[DD-r²SCAN] GaN, complex formed by silicon incorporated on the gallium sublattice and a missing nitrogen atom (Si_Ga–v_N), total spin moment of 1 μB in the +3 charge state and 0 μB in the +2 charge state, with a metastable structure in the +3 charge state (remark: one charge is never the lowest (negative U); the pair isn't bound at some charges): configuration-coordinate difference ΔQ between the q = +3 and q = +2 equilibrium geometries = 2.98 amu^½ Å, maximum displacement of any atom between the q = +3 and q = +2 geometries = 0.24 angstrom
[HSE06] O vacancy near the interface of HfO2/SiO2 on the Si(001) substrate, 2.6 Å from the lower Si(001) interface (interface 4) into the amorphous SiO2, bonded to 2 Si atoms (remark: one site in one model; one charge is only metastable; includes a wider rearrangement of the stack; not converged with the cell's size; this method missed its lab check; includes rebonding): configuration-coordinate difference ΔQ between the +2 and 0 charge states = 17.0 amu^½ Å
[r²SCAN] beta-Si3N4, iridium at an interstitial site (Ir_i), net spin moment: 0 μB for charge +3, 1 μB for charge +2: configuration-coordinate difference ΔQ between the q = +3 and q = +2 equilibrium geometries = 1.80 amu^½ Å, maximum displacement of any atom between the q = +3 and q = +2 geometries = 0.28 angstrom
[r²SCAN] 4H-SiC, boron at an interstitial site (B_i), net spin moment: 1 μB for charge 0, 0 μB for charge -1 (remark: one charge is never the lowest (negative U)): configuration-coordinate difference ΔQ between the q = 0 and q = -1 equilibrium geometries = 2.01 amu^½ Å, maximum displacement of any atom between the q = 0 and q = -1 geometries = 0.34 angstrom
[r²SCAN] monoclinic HfO2 (space group P21/c), Ag on Hf's site, net spin 1 μB at charge -2 and 0 μB at charge -3: configuration-coordinate difference ΔQ between the q = -2 and q = -3 equilibrium geometries = 4.43 amu^½ Å, maximum displacement of any atom between the q = -2 and q = -3 geometries = 0.38 angstrom
[HISS] α-quartz SiO2 (space group P3221), Se on O's site, net spin 1 μB at charge -1 and 0 μB at charge -2, in a metastable form at charge -1 (remark: one charge is never the lowest (negative U)): configuration-coordinate difference ΔQ between the q = -1 and q = -2 equilibrium geometries = 3.88 amu^½ Å, maximum displacement of any atom between the q = -1 and q = -2 geometries = 0.29 angstrom
[HSE06] InGaZnO4 (space group P2/m), Se on O's site, with its cations ordered, on the O site with 1 Ga + 3 In neighbours at a mean 2.15 Å, net spin 0 μB at charge +6 and 1 μB at charge +5, in a metastable form at charge +6 (remark: it has rearranged away from the named sites; the same atoms are lower as another defect; one charge is never the lowest (negative U); an unsure charge correction): configuration-coordinate difference ΔQ between the q = +6 and q = +5 equilibrium geometries = 8.07 amu^½ Å, maximum displacement of any atom between the q = +6 and q = +5 geometries = 0.86 angstrom
[HISS] Si, complex formed by a substitutional boron atom and the vacancy (B_Si–v_Si), net spin moment: 1 μB for charge 0, 2 μB for charge -1 (remark: the spin is unsure): configuration-coordinate difference ΔQ between the q = 0 and q = -1 equilibrium geometries = 3.40 amu^½ Å, maximum displacement of any atom between the q = 0 and q = -1 geometries = 0.28 angstrom
[DD-r²SCAN] monoclinic ZrO2 (space group P21/c), sulfur incorporated on the oxygen sublattice (S_O), 3-coordinate O site, mean O–Zr bond length 2.09 Å, spin-only moments 0 μB (charge +6) and 1 μB (charge +5), charge +6 in a higher-lying local minimum (remark: it has rearranged away from the named sites; one charge is never the lowest (negative U); an unsure charge correction): configuration-coordinate difference ΔQ between the q = +6 and q = +5 equilibrium geometries = 10.33 amu^½ Å, maximum displacement of any atom between the q = +6 and q = +5 geometries = 2.03 angstrom
[HSE06] interstitial H near the interface of pseudomorphic Si0.5Ge0.5 on Si(001), Δz = 4.1 Å into Si from interface 1, 2 Si bonded in the +1 state, 1 Si in the -1 state (remark: one site in one model; this method missed its lab check; includes rebonding): configuration-coordinate difference ΔQ between the +1 and -1 charge states = 4.9 amu^½ Å
[HSE06] interstitial H near SiO2 on Si-strained Si0.75Ge0.25(001), 5.4 Å deep in the amorphous SiO2 measured from interface #1, number of bonds: 1 to O for charge +1 e, 1 to Si for charge -1 e (remark: one site in one model; a metastable level; this method missed its lab check; includes rebonding): configuration-coordinate difference ΔQ between the +1 and 0 charge states = 4.8 amu^½ Å
[HISS] AlN, zinc incorporated on the aluminum sublattice (Zn_Al), net spin moment: 2 μB for charge +1, 1 μB for charge 0: configuration-coordinate difference ΔQ between the q = +1 and q = 0 equilibrium geometries = 1.74 amu^½ Å, maximum displacement of any atom between the q = +1 and q = 0 geometries = 0.18 angstrom
[HSE06] β-Ga2O3 (space group C2/m), nitrogen at an interstitial site (N_i), total spin moment of 1 μB in the +2 charge state and 2 μB in the +1 charge state, with a metastable structure in the +2 charge state: configuration-coordinate difference ΔQ between the q = +2 and q = +1 equilibrium geometries = 5.48 amu^½ Å, maximum displacement of any atom between the q = +2 and q = +1 geometries = 0.56 angstrom
[HSE06] interstitial oxygen near the interface between amorphous HfO2 and the underlying amorphous In3GaZn2O8, a-HfO2 side, 2.8 Å from interface 1, nearest neighbors 3 Hf and 1 O (q = +2), 3 Hf (q = -2) (remark: one site in one model; includes a wider rearrangement of the stack; the defect moves or rebonds away from this site; this method missed its lab check; includes rebonding): configuration-coordinate difference ΔQ between the 0 and -2 charge states = 12.4 amu^½ Å
[HSE06] GaP, oxygen incorporated on the phosphorus sublattice (O_P), net spin moment: 1 μB for charge 0, 0 μB for charge -1: configuration-coordinate difference ΔQ between the q = 0 and q = -1 equilibrium geometries = 8.33 amu^½ Å, maximum displacement of any atom between the q = 0 and q = -1 geometries = 0.71 angstrom
[r²SCAN] alpha-Al2O3 (space group R-3c), Ga on Al's site, net spin 0 μB at charge 0 and 1 μB at charge -1 (remark: one charge is never the lowest (negative U)): configuration-coordinate difference ΔQ between the q = 0 and q = -1 equilibrium geometries = 2.35 amu^½ Å, maximum displacement of any atom between the q = 0 and q = -1 geometries = 0.19 angstrom